DFT results

1. bare Ru(0001) surface, surface Ru atom (bonded to 9 Ru, and to 2 C of the adsorbate; 0.2 Å above the adsorbate-free surface's top heavy atom) beside intact adsorbed tricarbonyl(1,3-cyclohexadiene)ruthenium, adsorbed at an areal density of 0.99/nm²: r2SCAN on r2SCAN+rVV10 geometries (remark: at best metastable, as a reacted form is lower) Q_Bader of Ru (ground state) 0.15 e, Ru Bader charge (core-hole state, incl. hole charge) -0.14 e